DFT results

alpha-cristobalite SiO2 (101) surface, single silanol coverage 4.9 /nm², reaction O-W(NtBu)2(NMe2)* + OH → O-W(NtBu)2(OH)* + NMe2 (ligand's substitution by a radical; following O-H* + W(NtBu)2(NMe2)2 → O-W(NtBu)2(NMe2)* + HNMe2; the grafted W is bonded to one O of the surface), periodic surface cell, 1.63 nm² by RPBE//r2SCAN+rVV10 (remark: not checked against measurements; depends on whether the radical takes a hydrogen bond) -> energy of the transition state above the separated reactants -0.92 eV, Ea,rev (from adsorbed products) 0.63 eV
4H-SiC in P63mc, carbon–sulfur complex (C_i–S_C), C(h) site, total magnetization 0 μ_B (q = 0) and 1 μ_B (q = -1) by hybrid DFT (HSE06) (remark: it has rearranged away from the named sites) -> charge-state transition level (-/0) referenced to the VBM 3.04 eV, charge-state transition level (-/0) under the CBM 0.10 eV
amorphous mixed oxide of indium, gallium and zinc in the atomic proportions 1:2:1, O atom (bonded to 2 Ga and 2 Zn at 1.95 to 2.03 Å), defect-free, melt-quenched sample 8 by r2SCAN with semicore states (remark: such values missed their lab check; a learned potential made the glass) -> NQCC C_Q for ¹⁷O -2.32 MHz
reaction cyclo[CCHCHCHCH]* → CHCHCHCHC* on Si-terminated hexagonal MoSi2(10-11) by rev-vdW-DF2 (remark: this method missed its lab check) -> activation energy from the adsorbed reactant 1.19 eV
amorphous mixed oxide of indium, gallium and zinc in the atomic proportions 2:1:3, Zn atom (bonded to 4 O; 3.29 Å from the defect) at interstitial H (charge -1; as a hydroxyl; nearest metals Zn at 2.4 Å, Ga at 2.5 Å, Ga at 2.5 Å, Ga at 2.6 Å and Zn at 3.3 Å) by HSE06 on r2SCAN geometries (remark: such values missed their lab check; a learned potential made the glass; metals trap two of the electrons, and in HSE06 such forms are almost never as stable as charge +1; includes a lasting rearrangement of the glass) -> ⁶⁷Zn NMR quadrupolar coupling parameter C_Q 21.9 MHz
a-GaZnO (Ga:Zn = 1:5), O atom (bonded to 4 Zn at 1.94 to 2.03 Å), defect-free, melt-quenched sample 4 by r2SCAN with semicore states (remark: such values missed their lab check; a learned potential made the glass) -> NQCC C_Q for ¹⁷O -2.54 MHz
β-Si3N4, substitutional vanadium impurity at the silicon site, charge state +1, free-carrier scattering neglected, defect concentration 1 × 10²⁰ cm⁻³ by PBEsol (partly with r2SCAN force constants) + T-matrix and Boltzmann transport (remark: the same calculation in r2SCAN missed its lab check on dopants that give free carriers; the defect's scattering is probably a little low; this method makes the pure crystal's conductivity far too high) -> lattice thermal conductivity perpendicular to the c axis at 300 K 74.8 W/m-K, c-axis lattice thermal conductivity κL at 300 K 148 W/m-K
oxygen interstitial (O_i) in amorphous InGaZnO4, at a site where it rests at charge 0 as a peroxide ion, with O bonded to Ga at 2.04 Å, Zn at 2.16 Å, In at 2.27 Å, and O bonded to Ga at 2.06 Å, Ga at 2.15 Å, In at 2.42 Å by HSE06 (relaxed in HSE06) (remark: a learned potential made the glass; not checked against measurements, and a related check on crystals missed; the RPA puts such levels lower in energy; one site in one model; includes a lasting rearrangement of the glass) -> charge-state transition level (2-/0) under the CBM 1.02 eV
O_i near a-Al2O3 on β-Ga2O3(-201), d = 3.1 Å from interface 1 into a-Al2O3, first shell: 2 Al / 1 O (charge +2), 3 Al (charge -2) by hybrid DFT (HSE06) (remark: one site in one model; this method missed its lab check) -> thermodynamic transition level ε(0/-2) relative to the β-Ga2O3 VBM 2.93 eV, transition level below conduction band of β-Ga2O3 (0/-2) 1.27 eV, (0/-2) charge transition level above the VBM of amorphous Al2O3 2.25 eV, EC − Et (0/-2, a-Al2O3) 3.19 eV
V_O near the Si2N2O/Si(001) interface, site in the amorphous Si2N2O film, 4.0 Å off interface 1, CN = 2 (Si) by HISS (remark: one site in one model; the same calculation in HSE06 missed its lab check) -> Hubbard U of the defect level, U_eff, with q = +1 as the middle charge state -1.45 eV
a-GeO2, one triplet O2 molecule, at one cell's bottleneck, in a ring of 8 Ge and 8 O atoms, centred 1.44 Å from the nearest atom of the undisturbed glass, closest contact O to O 2.57 Å by rev-vdW-DF2 on r2SCAN+rVV10 geometries (remark: not checked against measurements; a learned potential made the glass; bonds of the glass change; the search can miss sites where the gas takes an electron or reacts; the barrier is only a lower bound for its path) -> permeation barrier (highest point on the lowest-barrier path through the glass, relative to the free gas) 1.23 eV, activation energy for diffusion, from the most stable site to the top of the easiest path through the glass 1.50 eV
clean Si(100)-p(2×2) surface with asymmetric dimers, C atom (bonded to H and 2 C; one of 2 alike) of intact adsorbed benzotriazole, 0.85 nm⁻² coverage by PBEsol ΔSCF on r2SCAN+rVV10 geometries (remark: not checked against measurements; less sure, as electrons probably drifted into a level that the hole pulls down) -> core-level C 1s binding-energy shift (relative to C bonded to H and 2 C in gaseous benzotriazole, a mean over 2 such atoms) -0.65 eV
borosilicate glass with four B to 15 Si (modelled as Si30B8O72), reaction B-O + HCl → B-Cl + H-O of one molecule with one B-O bond, at one 1.36 Å bond picked as typical, with the attacked B bonded to 3 O, and the leaving O to 1 B and 1 Si at an angle of 149° to the bond by PBE0-D3(BJ) on r2SCAN+rVV10 geometries (remark: the same calculation in r2SCAN+rVV10 missed its lab check on reaction energies; the glass is a bond-switching model; the attacked bond doesn't fully break) -> energy change on reaction, starting from the free gas and the gas-free glass (negative when favoured) 0.47 eV
bare Ta(110) substrate, ordered monolayer of the thiol C11H22S (R-SH → RS* + ½ H2, R = undec-10-enyl) by optB88-vdW on rev-vdW-DF2 geometries (remark: this kind of calculation missed its lab check) -> molecular areal density of lowest energy per molecule (candidates 3.72, 4.35 and 5.21) 3.72 molecules/nm²
wurtzite GaN in P63mc, Mn on Ga's site next to Sc on Ga's site, charge +2, spin 1, about Cs symmetry, nucleus: Ga with 4 N at 1.92 to 2.06 Å, 3.27 Å from the atom with the most spin, mean of 2 alike by DD-PBE0 on HSE06 geometries -> ⁶⁹Ga quadrupole coupling constant 31.6 MHz, Voronoi spin population of the atom 0.007 electrons
BN in F-43m, interstitial P, charge +3 by r2SCAN + T-matrix (remark: not checked against measurements; the defect's scattering is probably a little low; a charged defect's resonance can depend on the cell's size) -> ν_res, lowest resonant scattering frequency of phonons, sharp or broad, from phase shifts 8.7 THz
(100) slab in vacuum with 7 cation layers cleaved from bulk rock-salt MgO (space group Fm-3m), 3×3, bare, 1 Zn for Mg per cell (79 Å²), dopants in the cation layer just beneath the outermost one by one-shot HSE06 on r2SCAN+rVV10 orbitals and geometries (remark: not checked against measurements; the k-mesh can miss a band edge) -> E_vac − E_VBM at the surface closest to the dopants 6.27 eV, ionization energy at the surface far from the dopants 6.26 eV, electron affinity (E_vac − EC), near-dopant face 1.18 eV, EEA at the face opposite the dopant side 1.17 eV, calculated band gap (counting any surface states) 5.09 eV
free-standing (001) slab of polar orthorhombic (Pca21) ZrO2 with 6 cation layers, polar axis c, with 1 × (O added as a peroxide) on each face per 27 Å² cell, faces named by its polarization as cut by r2SCAN+rVV10 (remark: not checked against measurements; the film left that phase as it relaxed, and what it became depends on the search; rough, as the bare film leaves this phase) -> E_ads per O bound as peroxide (vs. bare film + O2, negative if favorable) 0.006 eV
tetragonal TiSrO3, substitutional cobalt impurity at the titanium site (Co_Ti), charge -1, spin 2, about C1 symmetry, nucleus: O with 1 Ti at 1.87 Å, 1 Co at 2.01 Å and 4 Sr at 2.68 to 2.80 Å, 2.01 Å from the atom with the most spin, mean of 4 alike by PBEsol on HSE06 geometries (remark: the ground state is unsure; some of the distortion may be the host's own) -> ¹⁷O isotropic hyperfine coupling constant -15.4 MHz, anisotropic ¹⁷O hyperfine coupling constant b (A∥ = a + 2b) -3.30 MHz, ¹⁷O nuclear quadrupole coupling e²Qq/h -1.51 MHz, Voronoi spin population of the atom 0.103 electrons
C-type Y2O3, hydrogen–vacancy complex (H_i–v_Y), charge -2, C1 symmetry, local vibrational mode: the highest of 3 found about its light atoms, mainly a stretch of O-H by DFT (r2SCAN) -> harmonic frequency ω 3578 cm^-1, harmonic LVM frequency ω after D-for-H substitution at the defect 2606 cm^-1, harmonic LVM frequency with one ¹⁶O located 0.97 Å from the defect H replaced by ¹⁸O 3567 cm^-1
lone Os ad-atom on Pt(111) by transition-state theory on PBEsol with r2SCAN+rVV10's prefactor (remark: the same calculation in r2SCAN+rVV10 missed its lab check on barriers) -> hopping rate per path in the easiest direction at 25 °C 880000 s⁻¹, hopping rate per path in the easiest direction at 100 °C 1.8e+07 s⁻¹, hopping rate per path in the easiest direction at 250 °C 5.7e+08 s⁻¹, hopping rate per path in the easiest direction at 400 °C 3.9e+09 s⁻¹
amorphous In-Ga oxide (In:Ga = 1:2), O atom (bonded to 2 In and 1 Ga; 3.13 Å from the defect) at interstitial H (charge -1; as H on metal; nearest metals In at 1.9 Å, In at 2.0 Å, Ga at 3.2 Å, Ga at 3.2 Å and In at 3.5 Å) by LAK on r2SCAN geometries (remark: such values missed their lab check; a learned potential made the glass; usually not the lowest form at this charge; includes a lasting rearrangement of the glass) -> NQCC C_Q for ¹⁷O 5.24 MHz
clean (2×2)-reconstructed InAs(111)B surface, reaction PH2C(CH3)3(g) → PHC(CH3)3* + H* (dissociative adsorption) at two atoms of one trimer (bare As and bare As), periodic surface cell, 1.92 nm² by transition-state theory on rev-vdW-DF2//r2SCAN+rVV10 (remark: r2SCAN+rVV10 missed its lab check on barriers; a lower path may exist) -> log10 k (s⁻¹) for barrier crossing from the adsorbed state, 400 °C 3.5, log10 k (s⁻¹) for barrier crossing from the adsorbed state, 550 °C 5.2, log10 k (s⁻¹) for barrier crossing from the adsorbed state, 700 °C 6.5
baddeleyite-type HfO2, tantalum–scandium complex (Ta_Hf–Sc_Hf), most stable geometry for each charge state by hybrid DFT (HSE06) (remark: not checked against measurements) -> charge-state transition level (-/0) referenced to the VBM 4.80 eV, shift per unit pressure of the (0/-1) defect level measured from the valence band edge, ET − EV 16 meV/GPa, pressure coefficient of EC − ε(0/-1) -16 meV/GPa
HfO2:Y (Pca2₁, 6.25% cation-site substitution, 1.56% of O sites vacant for charge balance), (111) film, +1% biaxial strain, Hf30Y2O63 SQS cell, homogeneous polarization switching via the tetragonal phase by r2SCAN+rVV10 (remark: the tetragonal structure is distorted) -> transition-state cell volume normalised by the number of cation sites 33.69 Å3, calculated band gap (at the transition state) 4.35 eV
inverse spinel SnZn2O4 in P4122, substitutional sodium impurity at the zinc site (Na_Zn), Wyckoff 4a site, 6-fold coordinated by O, mean neighbour distance 2.12 Å by DFT (r2SCAN) -> N_unpaired (q = 0) 1, N_unpaired (q = -1) 0.0
amorphous mixed oxide of indium, gallium and zinc in the atomic proportions 1:1:4, O atom (bonded to 1 In, 1 Ga and 2 Zn at 1.84 to 2.25 Å), defect-free, melt-quenched sample 5 by r2SCAN with semicore states (remark: such values missed their lab check; a learned potential made the glass) -> NQCC C_Q for ¹⁷O 3.04 MHz
beta-Ga2O3, zinc–iron complex (Zn_Ga–Fe_Ga), most stable geometry for each charge state by DFT (r2SCAN) (remark: the supercell may bias an open shell's anisotropy; not checked against measurements) -> lowest eigenvalue of the elastic dipole tensor in charge state 0 (positive for lattice expansion) -1.1 eV, intermediate eigenvalue of the elastic dipole tensor in charge state 0 (positive for lattice expansion) 1.8 eV, P1 in the 0 charge state (elastic dipole principal values ordered P1 ≥ P2 ≥ P3, positive for dilatation of the crystal) 3.8 eV
a-GaZnO (Ga:Zn = 2:1), Ga atom (bonded to 4 O; 3.39 Å from the defect) at an O vacancy holding two H (charge +2; as one H on metal and a hydroxyl; the missing O was bonded to 2 Ga and 1 Zn; nearest metals Ga at 1.8 Å, Ga at 1.9 Å, Zn at 3.2 Å, Ga at 3.4 Å and Ga at 3.5 Å) by DFT (r2SCAN) (remark: such values missed their lab check; a learned potential made the glass) -> ⁷¹Ga QCC (C_Q) 28.8 MHz, quadrupolar asymmetry 0.72
interstitial O defect near the interface between SiO2 and Si(001) under a 1.5% compressive biaxial strain, d = 0.1 Å into Si from interface 1, 2-fold Si coordination for q = 0, 2-fold for q = -2 by DFT (r2SCAN) (remark: one site in one model; one charge is only metastable; its rebonding leaves an atom further out short of a bond; the same calculation in HSE06 missed its lab check) -> Et − Ev (0/-1), Si 3.24 eV, Et − Ev (-1/-2), Si 0.67 eV
diffusion of the interstitial O along the Σ5 (310)[001] symmetric tilt grain boundary in fluorite CoSi2 by RPBE (remark: not checked against measurements) -> migration barrier along [001] 1.61 eV, migration barrier along [1-30] 1.41 eV, lowest-direction migration energy relative to bulk 0.53 eV, migration barrier in the easiest direction minus the bulk's, plus the segregation energy -0.99 eV
interstitial-type O defect near the boundary of non-crystalline Al2O3 on non-crystalline In3GaZn2O8, d = 1.3 Å from interface 1 into a-Al2O3, bonding: 2 O (q = +2), 3 Al (q = -2), EF = VBM of a-In3GaZn2O8, reference: molecular O2 by hybrid DFT (HSE06) (remark: one site in one model; includes a wider rearrangement of the stack; not checked against measurements) -> ΔHf (q = +1) 0.15 eV